Relaxed structures from a DFT study of interstitial Cr in Al2SbAs (P-4m2)

They can include metastable forms and reference structures, such as a clean host or a free molecule. Learned potentials proposed many of the starting structures, and made any amorphous part.

A periodic cell (Al24As12CrSb12, charge +4, atomic moments summing to 2.3 μB), relaxed in r2SCAN+rVV10 with forces of up to 0.11 eV/Å left:
49
Lattice="-4.1789 -8.3578 -5.9181 4.1789 -8.3578 5.9181 -8.3578 4.1789 5.9181" pbc="T T T"
As -2.12 -10.463 -2.882
As -6.314 -6.305 -2.947
As -2.116 -6.286 -2.881
Al -6.202 -4.19 -1.69
Al -6.293 -8.377 -1.582
Al -2.107 -12.654 -1.521
Al -2.144 -4.107 -1.502
Al -2.12 -8.381 -1.412
Sb -4.252 -8.373 0.047
Sb 0.027 -8.368 0.037
Sb -8.332 -4.192 -0.037
Sb -0.015 -4.2 0.024
Sb -4.245 -4.215 0.05
Al -4.182 -10.472 1.609
Al -0.011 -10.472 1.621
Al -4.196 -6.302 1.645
Al -0.033 -6.287 1.646
Cr -10.456 -4.198 1.587
Al -4.205 -2.1 1.616
Al -0.063 -14.597 1.655
Al -8.339 -6.34 1.686
Al -0.092 -2.155 1.675
Al -8.337 -2.048 1.687
As -6.264 -10.457 2.961
As -2.093 -10.456 2.953
As -6.268 -6.281 3.008
As -2.103 -6.289 2.982
As -6.269 -2.109 2.999
As -2.146 -2.109 3.002
Al -6.314 -12.559 4.223
Al 1.974 -8.38 4.212
Al -6.259 -8.387 4.312
Al -2.063 -8.382 4.304
Al -6.273 -4.194 4.34
Al -2.102 -4.214 4.327
Al -6.301 -0.008 4.318
Sb -8.333 -8.378 5.915
Sb -4.16 -8.39 5.901
Sb 0.013 -8.374 5.938
Sb 4.108 -8.388 5.896
Sb -4.183 -4.203 5.912
Sb -0.025 -4.178 5.919
Sb -4.216 -0.002 5.912
Al -4.171 -6.29 7.529
Al -0.014 -6.269 7.503
Al -4.167 -2.112 7.524
As -6.265 -6.312 8.862
As -2.091 -6.302 8.872
As -6.256 -2.099 8.854

A periodic cell (Al24As12CrSb12, charge +2, atomic moments summing to 3.3 μB), relaxed in r2SCAN+rVV10:
49
Lattice="-4.1789 -8.3578 -5.9181 4.1789 -8.3578 5.9181 -8.3578 4.1789 5.9181" pbc="T T T"
As -2.077 -10.458 -2.92
As -6.348 -6.264 -2.9
As -2.085 -6.264 -2.924
Al -2.084 -12.577 -1.61
Al -6.273 -8.379 -1.579
Al -2.083 -8.38 -1.567
Al -2.102 -4.152 -1.57
Al -6.27 -4.131 -1.604
Sb -4.159 -12.539 -0.006
Sb -8.36 -8.344 0.005
Sb -4.183 -8.348 0.001
Sb -12.51 -4.16 0.009
Sb -4.199 -4.176 0.005
Sb -0.011 -4.171 0.016
Sb -8.402 -4.149 -0.016
Al -4.154 -10.447 1.563
Al 0.046 -10.433 1.616
Al -8.404 -6.263 1.602
Al -4.157 -6.264 1.579
Al -0.018 -6.272 1.602
Al -4.139 -2.087 1.583
Al 0.032 -2.1 1.634
Al -0.094 -14.621 1.728
Al -8.269 -2.079 1.712
As -6.27 -10.455 2.921
As -2.073 -10.454 2.922
As -6.275 -6.195 2.898
As 2.102 -10.434 2.995
As -2.097 -6.277 2.969
As -6.198 -2.086 2.998
As -2.07 -2.082 2.957
Al -6.289 -12.63 4.188
Al -6.276 -8.271 4.182
Al -2.067 -8.385 4.284
Al 2.084 -8.319 4.311
Al -6.253 -4.173 4.345
Al -2.062 -4.181 4.304
Al -6.278 -0.007 4.353
Cr -6.271 -10.446 5.929
Sb -8.319 -8.379 5.919
Sb -4.205 -8.381 5.883
Sb 0.003 -8.37 5.909
Sb -8.34 -4.182 5.923
Sb -4.147 -4.195 5.905
Al -4.228 -6.272 7.506
Al -0.013 -6.277 7.475
Al -4.205 -2.096 7.488
As -2.11 -6.346 8.82
As -6.27 -2.093 8.856

A periodic cell (Al24As12CrSb12, atomic moments summing to 3.6 μB), relaxed in r2SCAN+rVV10 with forces of up to 0.13 eV/Å left:
49
Lattice="-4.1789 -8.3578 -5.9181 4.1789 -8.3578 5.9181 -8.3578 4.1789 5.9181" pbc="T T T"
As -2.088 -10.455 -2.94
As -6.332 -6.267 -2.917
Al -2.093 -12.555 -1.602
Al -6.271 -8.377 -1.593
Al -2.09 -8.361 -1.609
Al -2.087 -4.178 -1.617
Al -6.272 -4.145 -1.607
Sb -4.18 -12.53 0.008
Sb -8.348 -8.355 0.019
Sb -4.18 -8.354 0.001
Sb -0.002 -8.355 -0.002
Sb -8.367 -4.168 -0.001
Sb -4.176 -4.182 -0.014
Sb -0.003 -4.185 -0.001
Sb -0.002 -0.004 0.005
Al -4.182 -10.442 1.604
Al 0.015 -10.441 1.6
Al -8.385 -6.261 1.602
Al -4.158 -6.263 1.586
Al -0.008 -6.27 1.598
Al -4.142 -2.094 1.578
Al 0.018 -2.103 1.608
Al -0.094 -14.633 1.664
Al -8.258 -2.081 1.659
As -2.087 -10.443 2.937
As -6.263 -6.208 2.921
As -10.442 -2.092 2.929
As -6.271 -10.448 2.988
As 2.087 -10.443 2.969
As -2.088 -6.266 2.964
As 2.084 -6.267 2.952
As -6.196 -2.092 2.987
As -2.075 -2.093 2.955
Al -6.281 -12.628 4.248
Al -6.262 -8.267 4.248
Al -2.079 -8.365 4.295
Al 2.086 -8.344 4.304
Al -6.259 -4.172 4.339
Al -2.084 -4.178 4.314
Al -6.259 -0.01 4.34
Cr -6.266 -10.448 5.917
Sb -8.349 -8.366 5.922
Sb -4.172 -8.359 5.909
Sb 0.003 -8.362 5.909
Sb -4.162 -4.174 5.928
Al -4.213 -6.266 7.511
Al -0.013 -6.273 7.494
Al -4.185 -2.088 7.53
As -2.103 -6.331 8.842

A periodic cell (Al24As12CrSb12, charge +1, atomic moments summing to 3.8 μB), relaxed in r2SCAN+rVV10 with forces of up to 0.10 eV/Å left:
49
Lattice="-4.1789 -8.3578 -5.9181 4.1789 -8.3578 5.9181 -8.3578 4.1789 5.9181" pbc="T T T"
As -2.085 -10.453 -2.943
As -6.329 -6.267 -2.908
Al -2.089 -12.554 -1.604
Al -6.268 -8.378 -1.587
Al -2.088 -8.366 -1.599
Al -2.091 -4.171 -1.604
Al -6.271 -4.145 -1.601
Sb -4.173 -12.529 0.004
Sb -8.351 -8.354 0.011
Sb -4.177 -8.355 0.003
Sb 0 -8.357 0.002
Sb -8.375 -4.164 -0.005
Sb -4.182 -4.18 -0.007
Sb -0.007 -4.179 0.005
Sb -0.005 -0.003 0.009
Al -4.173 -10.444 1.596
Al 0.019 -10.44 1.604
Al -8.387 -6.263 1.592
Al -4.157 -6.265 1.582
Al -0.007 -6.27 1.598
Al -4.145 -2.092 1.582
Al 0.015 -2.1 1.613
Al -0.092 -14.632 1.673
Al -8.263 -2.081 1.665
As -2.083 -10.445 2.942
As -6.267 -6.212 2.91
As -10.441 -2.09 2.943
As -6.276 -10.449 2.968
As 2.093 -10.444 2.969
As -2.087 -6.268 2.962
As 2.086 -6.269 2.954
As -6.202 -2.092 2.994
As -2.077 -2.091 2.96
Al -6.289 -12.626 4.24
Al -6.264 -8.271 4.24
Al -2.075 -8.364 4.296
Al 2.085 -8.344 4.308
Al -6.259 -4.178 4.343
Al -2.076 -4.18 4.311
Al -6.268 -0.006 4.343
Cr -6.269 -10.444 5.92
Sb -8.347 -8.365 5.924
Sb -4.17 -8.363 5.906
Sb 0.003 -8.364 5.911
Sb -4.156 -4.178 5.919
Al -4.211 -6.267 7.502
Al -0.006 -6.271 7.487
Al -4.195 -2.09 7.513
As -2.101 -6.328 8.831

A periodic cell (Al24As12CrSb12, charge +3, atomic moments summing to 2.8 μB), relaxed in r2SCAN+rVV10:
49
Lattice="-4.1789 -8.3578 -5.9181 4.1789 -8.3578 5.9181 -8.3578 4.1789 5.9181" pbc="T T T"
As -2.09 -10.483 -2.948
As -6.364 -6.275 -2.885
Al -2.123 -12.573 -1.603
Al -6.27 -8.396 -1.569
Al -2.104 -8.407 -1.622
Al -6.25 -4.131 -1.614
Al -2.114 -4.148 -1.647
Sb -4.176 -12.526 0.033
Sb -8.34 -8.369 0.038
Sb -4.176 -8.348 0.003
Sb -8.379 -4.161 -0.014
Sb -4.178 -4.187 -0.02
Sb -0.032 -4.188 -0.032
Al -4.137 -10.434 1.61
Al 0.035 -10.406 1.598
Al -8.394 -6.277 1.617
Al -4.144 -6.259 1.573
Al -0.043 -6.272 1.587
Al -4.112 -2.098 1.565
Al 0.019 -2.129 1.617
Al -0.166 -14.631 1.685
Al -8.201 -2.087 1.688
As -2.055 -10.446 2.934
As 2.046 -6.264 2.948
As -6.259 -6.164 2.897
As -10.455 -2.099 2.856
As 2.089 -10.414 2.967
As -2.102 -6.27 2.978
As -6.157 -2.089 2.996
As -2.062 -2.087 2.957
As -6.261 -10.43 3.062
Al -6.274 -12.688 4.222
Al -6.278 -8.19 4.229
Al -2.052 -8.378 4.285
Al 2.058 -8.315 4.301
Al -2.06 -4.177 4.314
Al -6.236 -4.155 4.362
Al -6.257 -0.026 4.37
Sb -8.342 -12.531 5.905
Cr -6.266 -10.446 5.925
Sb -8.344 -8.37 5.915
Sb -4.196 -8.367 5.89
Sb 0.002 -8.368 5.919
Sb -8.364 -4.167 5.878
Sb -4.131 -4.17 5.941
Al -4.22 -6.258 7.526
Al -0.014 -6.281 7.48
Al -4.219 -2.094 7.568
As -2.101 -6.369 8.828

A periodic cell (Al24As12CrSb12, charge +1, atomic moments summing to 3.8 μB), relaxed in r2SCAN+rVV10 with forces of up to 0.11 eV/Å left:
49
Lattice="-4.1789 -8.3578 -5.9181 4.1789 -8.3578 5.9181 -8.3578 4.1789 5.9181" pbc="T T T"
As -6.269 -6.277 -3.005
Al -2.094 -8.495 -1.731
Al -6.268 -8.359 -1.66
Al -2.077 -4.064 -1.722
Al -2.08 -12.56 -1.625
Al -6.265 -4.201 -1.645
Cr -2.079 -6.307 -0.208
Sb -4.181 -8.392 -0.046
Sb -8.344 -4.179 -0.037
Sb -4.163 -4.178 -0.044
Al -0.019 -10.458 1.547
Al -8.335 -6.284 1.517
Al -0.017 -2.093 1.534
Al -0.012 -14.627 1.552
Al -4.159 -10.477 1.568
Al -4.22 -6.285 1.605
Al 0.066 -6.271 1.604
Al -8.334 -2.091 1.551
Al -4.153 -2.087 1.563
As -6.249 -10.457 2.918
As -2.076 -10.463 2.93
As -10.439 -6.351 2.854
As -6.289 -6.281 2.941
As -2.074 -6.282 2.927
As -10.443 -2.1 2.92
As -6.25 -2.095 2.907
As -2.071 -2.099 2.92
Al -6.247 -12.544 4.274
Al -6.259 -8.381 4.286
Al -2.076 -8.383 4.29
Al 2.11 -8.348 4.297
Al -6.246 -4.167 4.266
Al -2.077 -4.178 4.28
Al -6.238 -0.009 4.254
Sb -8.346 -8.363 5.879
Sb -4.172 -8.36 5.878
Sb 0.016 -8.369 5.877
Sb -8.349 -4.192 5.859
Sb -4.167 -4.183 5.868
Sb 0.009 -4.192 5.876
Sb -8.337 -0.001 5.854
Sb -4.162 -0.017 5.865
Al -4.145 -6.267 7.451
Al 0.001 -6.28 7.466
Al -4.142 -2.098 7.458
As -2.078 -6.271 8.836
As -6.255 -6.203 8.783
As -6.216 -2.098 8.847
Sb -4.149 -4.179 11.797

A periodic cell (Al24As12CrSb12, charge +1, atomic moments summing to 3.7 μB), relaxed in r2SCAN+rVV10 with forces of up to 0.16 eV/Å left:
49
Lattice="-4.1789 -8.3578 -5.9181 4.1789 -8.3578 5.9181 -8.3578 4.1789 5.9181" pbc="T T T"
As -6.267 -6.285 -2.922
Al -2.181 -8.371 -1.658
Al -6.263 -8.372 -1.565
Al -6.268 -4.194 -1.576
Al -2.075 -12.48 -1.531
Al -2.083 -4.266 -1.527
Sb -4.168 -12.553 0.047
Sb -8.344 -8.375 0.042
Sb -4.179 -8.366 0.041
Sb -0.087 -8.378 -0.035
Sb -12.504 -4.184 0.039
Sb -8.338 -4.188 0.04
Sb -4.187 -4.183 0.031
Al -0.017 -14.632 1.625
Al -4.176 -10.454 1.628
Al -0.026 -10.468 1.637
Al -8.325 -6.278 1.624
Al -4.181 -6.269 1.622
Al -0.004 -6.285 1.619
Al -8.325 -2.101 1.628
Al -4.181 -2.108 1.635
Al -0.002 -2.103 1.607
As -10.44 -2.098 2.949
As -6.251 -10.464 3.003
As -2.096 -10.457 2.998
As -10.437 -6.287 2.951
As -6.251 -6.281 3.008
As -2.083 -6.308 2.972
As 2.095 -6.253 3.037
As -6.253 -2.108 3.015
As -2.078 -2.087 2.971
As 2.081 -10.49 3.05
Al -1.976 -4.195 4.252
Al -6.242 -0.012 4.349
Al -6.246 -12.546 4.358
Al -6.245 -8.372 4.35
Al -2.093 -8.375 4.358
Al 2.085 -8.371 4.432
Al -6.246 -4.196 4.365
Sb -4.049 -4.192 5.891
Sb -8.329 -0.021 5.944
Sb -8.327 -8.367 5.951
Sb -4.172 -8.359 5.967
Sb -0.024 -8.369 5.975
Cr -6.239 -4.208 7.504
Al -4.151 -6.282 7.566
Al 0.002 -6.283 7.56
Al -4.143 -2.099 7.556
As -2.076 -6.274 8.928

A periodic cell (Al24As12CrSb12, charge +1, atomic moments summing to 3.8 μB), relaxed in r2SCAN+rVV10 with forces of up to 0.14 eV/Å left:
49
Lattice="-4.1789 -8.3578 -5.9181 4.1789 -8.3578 5.9181 -8.3578 4.1789 5.9181" pbc="T T T"
As -6.258 -6.264 -2.968
As -2.084 -10.448 -2.947
Al -2.085 -12.549 -1.581
Al -6.255 -8.333 -1.606
Al -2.085 -8.342 -1.595
Al -6.244 -4.178 -1.62
Al -2.094 -4.169 -1.612
Sb -4.182 -12.531 0.008
Sb -0.002 -8.354 0.006
Sb -4.173 -8.347 -0.009
Sb -8.342 -4.168 -0.019
Sb -4.169 -4.185 -0.009
Sb -0.007 -4.2 0.005
Al 0.017 -14.61 1.604
Al -4.151 -10.432 1.574
Al -0.008 -10.441 1.597
Al -4.154 -6.266 1.586
Al 0.005 -6.283 1.617
Al -8.384 -2.079 1.581
Al -4.17 -2.097 1.565
Al -8.298 -6.26 1.65
Al -0.056 -2.092 1.654
As -6.262 -10.376 2.905
As -6.27 -2.159 2.908
As -2.088 -10.439 2.965
As 2.082 -10.444 2.958
As -6.225 -6.268 2.979
As -2.084 -6.267 2.966
As 2.091 -6.269 2.975
As -10.439 -2.085 2.963
As -2.123 -2.088 2.989
Al -6.263 -12.414 4.236
Al -6.282 -0.123 4.244
Al -2.077 -8.354 4.321
Al 2.083 -8.367 4.316
Al -6.261 -8.343 4.342
Al -6.266 -4.192 4.342
Al -2.09 -4.189 4.332
Cr -6.275 2.104 5.778
Sb -8.355 -12.523 5.919
Sb -8.351 -8.35 5.926
Sb 0.007 -8.351 5.927
Sb -4.162 -8.347 5.92
Sb -4.172 -4.17 5.929
Sb -4.18 0 5.904
Al -4.198 -6.262 7.516
Al 0.014 -6.263 7.515
Al -4.207 -2.084 7.512
As -2.092 -6.268 8.886

A periodic cell (Al48As24CrSb24, charge +2, atomic moments summing to 3.3 μB), relaxed in r2SCAN+rVV10:
97
Lattice="0 8.3578 11.8363 8.3578 -12.5367 0 8.3578 12.5367 0" pbc="T T T"
Sb 0.022 0.026 -0.001
Sb 4.152 0.025 0.001
Sb 8.35 -0.008 0
Sb 12.542 -0.011 0.001
Cr 2.092 2.091 0.005
Sb 8.35 4.195 -0.001
Sb 12.546 4.192 -0.001
Al 8.384 -6.263 1.621
Al 4.152 -2.091 1.625
Al 8.357 -2.103 1.591
Al 12.537 -2.105 1.593
Al 8.384 2.093 1.58
Al 12.511 2.092 1.58
Al 4.154 6.276 1.621
Al 8.36 6.289 1.592
Al 12.536 6.289 1.591
Al 8.384 10.445 1.622
Al 8.26 -10.445 1.715
Al 4.278 2.092 1.714
As 6.274 -6.272 2.942
As 6.262 -2.08 2.944
As 6.262 6.264 2.943
As 6.274 10.457 2.944
As 10.447 -6.266 2.986
As 10.446 -2.082 2.95
As 2.089 2.092 2.981
As 6.337 2.091 3.011
As 10.447 2.097 2.961
As 14.557 2.091 3.011
As 10.447 6.266 2.951
As 10.446 10.447 2.989
Al 6.264 -4.176 4.302
Al 10.448 -4.157 4.323
Al 6.272 -0.026 4.344
Al 10.448 0.003 4.31
Al 14.618 -0.026 4.344
Al 6.275 4.208 4.34
Al 10.445 4.187 4.322
Al 14.617 4.208 4.34
Al 10.447 8.337 4.33
Al 6.271 8.36 4.302
Al 2.09 -0.016 4.352
Al 2.089 4.199 4.355
Sb 8.352 -4.179 5.899
Sb 4.184 0.01 5.926
Sb 8.37 0.005 5.913
Sb 12.524 0.004 5.918
Sb 4.187 4.166 5.925
Sb 8.362 4.204 5.92
Sb 12.53 4.201 5.92
Sb 12.544 8.35 5.905
Sb 4.185 8.355 5.9
Sb 8.35 8.351 5.905
Sb 8.352 12.546 5.922
Sb 8.348 16.702 5.922
Al 8.327 -6.267 7.488
Al 8.337 -2.091 7.483
Al 4.184 2.086 7.53
Al 8.332 2.103 7.486
Al 12.564 2.103 7.489
Al 4.207 6.269 7.491
Al 8.357 6.284 7.523
Al 12.536 6.282 7.522
Al 4.2 10.443 7.485
Al 8.377 10.443 7.492
Al 12.521 10.441 7.493
Al 8.354 14.623 7.527
As 6.262 -2.087 8.846
As 10.446 2.16 8.819
As 2.087 6.203 8.816
As 6.276 10.449 8.846
As 10.446 -2.091 8.851
As 6.277 2.087 8.889
As 6.264 6.277 8.89
As 10.446 6.283 8.878
As 14.628 6.277 8.889
As 10.448 10.45 8.871
As 6.262 14.624 8.889
As 10.447 14.62 8.876
Al 10.449 0.098 10.115
Al 2.087 8.26 10.119
Al 6.261 -0.023 10.214
Al 2.089 4.154 10.247
Al 6.269 4.182 10.244
Al 10.445 4.211 10.247
Al 14.624 4.183 10.243
Al 6.276 8.387 10.215
Al 10.446 8.366 10.232
Al 14.614 8.386 10.214
Al 6.279 12.513 10.212
Al 10.448 12.535 10.232
Sb 8.385 -0.024 11.834
Sb 4.18 4.205 11.83
Sb 8.357 4.159 11.832
Sb 12.536 4.161 11.829
Sb 4.157 12.515 11.834
Sb 8.356 16.74 11.83

A periodic cell (Al48As24CrSb24, charge +1, atomic moments summing to 3.8 μB), relaxed in r2SCAN+rVV10:
97
Lattice="0 8.3578 11.8363 8.3578 -12.5367 0 8.3578 12.5367 0" pbc="T T T"
Sb 4.179 -4.172 -0.001
Cr 2.089 2.092 0.003
Sb 8.356 4.188 0
Sb 12.535 4.185 -0.001
Al 8.362 -6.251 1.611
Al 4.171 -2.099 1.613
Al 8.357 -2.093 1.593
Al 12.534 -2.093 1.596
Al 8.377 2.091 1.583
Al 12.514 2.089 1.582
Al 4.172 6.283 1.611
Al 8.357 6.277 1.595
Al 12.534 6.275 1.594
Al 8.361 10.435 1.611
Al 8.255 -10.445 1.656
Al 4.28 2.091 1.657
As 2.087 2.091 2.941
As 6.266 -6.263 2.956
As 10.445 -6.261 2.965
As 6.268 -2.088 2.957
As 10.445 -2.086 2.956
As 6.325 2.087 3.002
As 10.445 2.09 2.961
As 14.566 2.088 3.001
As 6.267 6.273 2.956
As 10.445 6.268 2.956
As 6.265 10.448 2.957
As 10.444 10.444 2.966
Al 6.266 -4.175 4.321
Al 10.444 -4.168 4.324
Al 2.087 -0.008 4.319
Al 6.272 -0.022 4.343
Al 10.445 -0.001 4.319
Al 14.616 -0.021 4.341
Al 2.087 4.19 4.318
Al 6.273 4.201 4.332
Al 10.445 4.182 4.318
Al 14.618 4.2 4.332
Al 10.444 8.349 4.326
Al 6.265 8.361 4.322
Sb 8.356 -4.174 5.917
Sb 4.174 0.006 5.916
Sb 8.367 -0.005 5.925
Sb 12.524 -0.006 5.926
Sb 4.177 4.17 5.908
Sb 8.361 4.191 5.917
Sb 12.532 4.189 5.916
Sb 4.175 8.359 5.915
Sb 8.353 8.357 5.914
Sb 12.536 8.356 5.912
Sb 8.358 12.542 5.913
Sb 8.356 16.708 5.909
Al 8.337 -6.272 7.495
Al 8.347 -2.091 7.518
Al 4.177 2.09 7.515
Al 8.338 2.098 7.496
Al 12.555 2.096 7.497
Al 4.195 6.263 7.495
Al 8.359 6.275 7.517
Al 12.532 6.274 7.515
Al 4.186 10.443 7.517
Al 8.367 10.449 7.503
Al 12.525 10.447 7.503
Al 8.358 14.627 7.513
As 10.446 2.15 8.836
As 2.086 6.21 8.835
As 6.258 -2.087 8.867
As 10.445 -2.091 8.895
As 6.266 2.092 8.876
As 6.266 6.269 8.876
As 10.445 6.282 8.877
As 14.622 6.269 8.876
As 6.274 10.449 8.867
As 10.446 10.45 8.876
As 6.269 14.629 8.876
As 10.445 14.619 8.872
Al 6.251 -0.004 10.223
Al 10.446 0.1 10.177
Al 2.087 4.153 10.249
Al 6.263 4.181 10.239
Al 10.445 4.208 10.249
Al 14.622 4.18 10.239
Al 2.087 8.256 10.179
Al 6.281 8.365 10.223
Al 10.445 8.364 10.238
Al 14.609 8.365 10.222
Al 6.283 12.532 10.222
Al 10.445 12.536 10.238
Sb 8.345 0.015 11.835
Sb 8.352 4.177 11.83
Sb 12.537 4.177 11.834
Sb 4.188 8.349 11.835
Sb 16.703 8.347 11.835
Sb 8.356 8.353 11.835
Sb 12.536 8.351 11.835
Sb 4.19 12.549 11.834
Sb 8.352 16.72 11.831

A periodic cell (Al24As12CrSb12, charge +1, atomic moments summing to 3.7 μB), relaxed in r2SCAN+rVV10 with forces of up to 0.24 eV/Å left:
49
Lattice="-4.1789 -8.3578 -5.9181 4.1789 -8.3578 5.9181 -8.3578 4.1789 5.9181" pbc="T T T"
As -6.259 -6.253 -2.894
Al -2.074 -12.552 -1.596
Al -2.067 -8.37 -1.587
Al -2.074 -4.193 -1.593
Al -6.256 -8.393 -1.499
Al -6.262 -4.128 -1.549
Sb -4.155 -12.564 0.009
Sb 0.002 -12.556 0.017
Sb -4.138 -8.369 0.028
Sb -12.436 -4.191 -0.039
Sb -8.359 -4.198 0.022
Sb -4.154 -4.187 0.014
Sb 0.004 -4.19 0.019
Al 0.029 -14.632 1.618
Al -4.184 -10.471 1.591
Al 0.025 -10.459 1.6
Al -8.347 -6.29 1.611
Al -4.194 -6.275 1.605
Al 0.026 -6.285 1.605
Al -8.352 -2.102 1.607
Al -4.205 -2.111 1.617
Al 0.046 -2.111 1.614
Cr -2.11 -0.036 1.58
As -2.084 -10.472 2.932
As -2.086 -6.278 2.932
As 2.102 -10.462 2.982
As -6.265 -10.447 2.951
As -10.426 -6.277 2.981
As -6.266 -6.289 2.974
As 2.098 -6.293 2.992
As -10.43 -2.108 2.978
As -6.27 -2.103 2.978
As -2.059 -2.138 3.023
Al -6.179 -12.551 4.24
Al -2.196 -8.374 4.237
Al -6.271 -8.373 4.332
Al 2.092 -8.382 4.345
Al -6.269 -4.199 4.322
Al -6.266 -0.019 4.335
Al -2.086 -4.263 4.367
Sb -4.188 -8.371 5.938
Sb -0.109 -8.382 5.862
Sb -8.342 -4.191 5.933
Sb -4.187 -4.186 5.926
Sb -4.193 -0.021 5.947
Al -4.183 -6.273 7.518
Al -0.006 -6.289 7.524
Al -4.186 -2.112 7.532
As -2.09 -6.307 8.873

A periodic cell (Al24As12CrSb12, charge +3, net moment 3 μB), relaxed in HSE06:
49
Lattice="-4.1789 -8.3578 -5.9181 4.1789 -8.3578 5.9181 -8.3578 4.1789 5.9181" pbc="T T T"
As -2.091 -10.485 -2.943
As -6.371 -6.272 -2.88
Al -2.121 -12.578 -1.604
Al -6.265 -8.398 -1.57
Al -2.107 -8.405 -1.625
Al -6.252 -4.127 -1.613
Al -2.111 -4.148 -1.65
Sb -4.174 -12.515 0.031
Sb -8.335 -8.364 0.041
Sb -4.175 -8.355 0.003
Sb -8.383 -4.155 -0.016
Sb -4.175 -4.193 -0.023
Sb -0.036 -4.181 -0.028
Al -4.138 -10.432 1.615
Al 0.039 -10.411 1.597
Al -8.398 -6.27 1.618
Al -4.142 -6.266 1.571
Al -0.043 -6.269 1.584
Al -4.112 -2.101 1.559
Al 0.02 -2.123 1.62
Al -0.176 -14.633 1.685
Al -8.195 -2.087 1.693
As -2.053 -10.444 2.932
As 2.048 -6.266 2.944
As -6.261 -6.16 2.89
As -10.459 -2.098 2.851
As 2.09 -10.412 2.97
As -2.1 -6.27 2.978
As -6.152 -2.089 3.002
As -2.065 -2.091 2.956
As -6.26 -10.429 3.068
Al -6.271 -12.697 4.218
Al -6.277 -8.182 4.228
Al -2.06 -8.378 4.286
Al 2.064 -8.312 4.304
Al -2.06 -4.178 4.318
Al -6.239 -4.158 4.368
Al -6.257 -0.024 4.376
Sb -8.333 -12.531 5.904
Cr -6.268 -10.446 5.925
Sb -8.341 -8.374 5.912
Sb -4.201 -8.374 5.891
Sb 0 -8.365 5.916
Sb -8.371 -4.168 5.881
Sb -4.132 -4.174 5.943
Al -4.224 -6.263 7.524
Al -0.013 -6.272 7.473
Al -4.215 -2.096 7.569
As -2.101 -6.377 8.821

A periodic cell (Al24As12CrSb12, charge +2, net moment 4 μB), relaxed in HSE06:
49
Lattice="-4.1789 -8.3578 -5.9181 4.1789 -8.3578 5.9181 -8.3578 4.1789 5.9181" pbc="T T T"
As -2.077 -10.461 -2.919
As -6.352 -6.261 -2.894
As -2.086 -6.263 -2.926
Al -2.078 -12.579 -1.607
Al -6.268 -8.38 -1.579
Al -2.086 -8.381 -1.571
Al -2.099 -4.151 -1.57
Al -6.276 -4.126 -1.602
Sb -4.159 -12.536 -0.008
Sb -4.18 -8.352 0.002
Sb 0.006 -8.363 0.007
Sb -8.352 -8.345 0.01
Sb -4.201 -4.179 0.002
Sb -0.011 -4.167 0.022
Sb -8.409 -4.138 -0.015
Al -4.154 -10.447 1.565
Al 0.048 -10.438 1.612
Al -8.408 -6.257 1.595
Al -4.156 -6.267 1.577
Al -0.017 -6.272 1.599
Al -4.138 -2.088 1.577
Al 0.033 -2.092 1.633
Al -0.101 -14.623 1.731
Al -8.262 -2.08 1.718
As -6.269 -10.453 2.925
As -2.072 -10.452 2.92
As -6.279 -6.19 2.89
As 2.103 -10.433 2.995
As -2.096 -6.279 2.968
As -6.191 -2.086 3.005
As -2.071 -2.085 2.956
Al -6.287 -12.638 4.182
Al -6.275 -8.263 4.178
Al -2.073 -8.386 4.287
Al 2.089 -8.318 4.314
Al -2.062 -4.183 4.304
Al -6.257 -4.175 4.351
Al -6.276 -0.005 4.36
Sb -8.323 -12.512 5.926
Cr -6.271 -10.446 5.928
Sb -8.312 -8.386 5.921
Sb -4.211 -8.392 5.886
Sb 0.001 -8.365 5.909
Sb -4.146 -4.194 5.908
Al -4.232 -6.277 7.499
Al -0.011 -6.271 7.471
Al -4.204 -2.097 7.49
As -2.112 -6.352 8.811
As -6.27 -2.093 8.857

A periodic cell (Al24As12CrSb12, charge +1, net moment 5 μB), relaxed in HSE06:
49
Lattice="-4.1789 -8.3578 -5.9181 4.1789 -8.3578 5.9181 -8.3578 4.1789 5.9181" pbc="T T T"
As -2.087 -10.455 -2.949
As -6.325 -6.27 -2.916
Al -2.098 -12.552 -1.606
Al -6.271 -8.376 -1.58
Al -2.086 -8.372 -1.594
Al -6.261 -4.152 -1.599
Al -2.091 -4.166 -1.6
Sb -4.174 -12.532 0.002
Sb -0.007 -12.525 0.003
Sb -8.352 -8.356 0.014
Sb -4.176 -8.355 0
Sb -8.355 -4.182 -0.002
Sb -4.176 -4.176 -0.006
Sb -0.008 -4.183 0
Sb -0.021 -0.017 0.006
Al -4.167 -10.444 1.586
Al 0.012 -10.431 1.599
Al -8.38 -6.271 1.596
Al -4.159 -6.263 1.576
Al -0.008 -6.27 1.587
Al -4.146 -2.091 1.581
Al 0.009 -2.109 1.607
Al -0.096 -14.628 1.659
Al -8.262 -2.083 1.657
As -2.084 -10.445 2.948
As -6.263 -6.216 2.921
As -6.27 -10.45 2.96
As 2.09 -10.442 2.962
As -2.088 -6.265 2.958
As 2.081 -6.27 2.952
As -10.443 -2.09 2.954
As -6.207 -2.09 2.994
As -2.077 -2.091 2.963
Al -6.283 -12.626 4.254
Al -2.068 -8.359 4.298
Al -6.265 -8.27 4.253
Al 2.075 -8.347 4.307
Al -6.256 -4.175 4.348
Al -2.079 -4.181 4.319
Al -6.265 -0.006 4.35
Cr -6.27 -10.445 5.921
Sb 0.003 -8.364 5.914
Sb -4.157 -8.348 5.908
Sb -8.356 -4.177 5.915
Sb -4.16 -4.175 5.923
Al -4.205 -6.26 7.504
Al -0.008 -6.272 7.483
Al -4.197 -2.089 7.511
As -2.098 -6.324 8.842
